Simulation summary

Task: estimate the PBE result for ordered Ta0.25Nb0.75Se2 (P2/m) (uniaxial strain ε = +0.75% along [100]).
Answer: density of states N(E) averaged over approximately E_F ± 0.4 eV 0.641 states/eV per atom